Simulation summary

## amorphous HfO2 with a surface OH density of 6.7 nm⁻², surface O atom (bonded to 3 Hf, and to Hf of the adsorbate; 3.7 Å below the adsorbate-free surface's top heavy atom; one of 2 alike) beside intact adsorbed HfF4, adsorbate coverage of 0.84 per nm²
r²SCAN ΔSCF on r²SCAN+rVV10 geometries results
remark: its lab check passed, but had no case like this; one small patch, and a learned potential made the glass
O 1s binding energy (referenced to the vacuum level of the adsorbate-free surface, calibrated to one measured line): 534.96 eV
O 1s binding energy shift relative to the substrate peak: 0.62 eV
O 1s CLS in the initial-state approximation, relative to the substrate peak: 0.42 eV
final-state component of the O 1s CLS (referenced to the substrate line): 0.20 eV

## non-crystalline In–Ga–Zn oxide with [In]:[Ga]:[Zn] = 1:3:6, O atom (neighbours Zn at 1.90 Å (which has 3 O), Ga at 1.93 Å (4 O), Zn at 1.95 Å (4 O), Zn at 2.21 Å (4 O); 2.63 Å from the defect) at an O vacancy holding one H (charge +1; as H on metal; the missing O was bonded to 1 Ga and 3 Zn; nearest metals Ga at 1.7 Å, Zn at 2.1 Å, Zn at 2.4 Å, Zn at 2.8 Å and Zn at 3.3 Å)
HSE06 on r²SCAN geometries results
remark: such values missed their lab check; a learned potential made the glass
¹⁷O quadrupolar coupling constant C_Q: 3.93 MHz
quadrupolar asymmetry parameter η_Q: 0.37

## second intermediate (Int2) for OH⁻ attack on Ge(OH)3-SnH3 (a cluster representing GeSn) leading to Ge–Sn bond rupture in water, 3 further explicit waters, etchant at 1 mol/L, associative path; at this point: with the bond broken and a new group on the center
ωB97M-V/SMD//B3LYP-D4 results
IAO partial charge of the central Ge: 1.77 e
q_IAO(leaving Sn): -0.09 e

## gaseous ZrF2Cl2⁺, doublet, cation of: dichlorodifluorozirconium
ωB97X-D3(BJ) results
Hirshfeld charge q(Zr): 1.12 e
Hirshfeld charge per F atom: -0.19 e
Hirshfeld charge per Cl atom: 0.12 e
spin population (Hirshfeld) of the zirconium atom: 0.00
per-atom F Hirshfeld spin population: 0.00
per-atom Cl Hirshfeld spin population: 0.50